We ran r2SCAN on Bi substituting for Sn (site 1 of 2) in Si3Ge2Sn (Pmm2) (1 in 4) and found that its cell parameter a is 4.028 Å, its b lattice parameter is 4.041 Å, its c is 17.26 Å, its avg. dopant–NN distance (4 neighbors) is 2.705 Å and its ΔV$_{atom}$/V$_{atom}$ is 0.986 %. We ran OFR2 on a neutral Rh-on-La antisite defect in La$_{2}$Rh$_{3}$Au (R$\bar{3}$m, rhombohedral) (pure-element reservoirs, 24-atom supercell) (remark: doubtful: it includes the strain energy of another functional's geometry) and found that its defect formation energy is 2.3 eV. When a two-dimensional crystal of ZrSSe (Pmn2$_{1}$, orthorhombic) (5-layer slab) is calculated with rVV10 (remark: doubtful), the IP is 5.8 eV. We ran PBEsol on ZrRhPdAu (Pmmm, orthorhombic) and found that its DOS within ~0.4 eV of E$_{F}$ is 0.341 states/eV per atom. We ran r2SCAN on the (11-20) surface of Co4NiCu2 (R3m) (6.1 Å film) and found that its DOS within ~0.2 eV of E$_{F}$ is 0.672 states/eV per atom, its spin polarization ratio near the Fermi energy is -58.14 % and its highest spin magnetic moment among all atomic sites is 2.119 μB. When NbIr$_{2}$Cu (I4/mmm, tetragonal) is calculated with PBEsol+DMFT, the largest long-lived d-shell local moment in the paramagnetic state is 0.051 μB and the maximum equal-time d-shell moment is 1.679 μB. When the (001) surface of K5AuI4 (I4/mmm) (17.3 Å film) is calculated with HSEsol, the electron affinity χ is 2.1 eV. When RbH$_{4}$VO$_{2}$F$_{4}$ (C2/c, monoclinic) is calculated with PBEsol+DMFT, the largest long-lived d-shell local moment in the paramagnetic state is 1.971 μB and the maximum equal-time d-shell moment is 2.104 μB.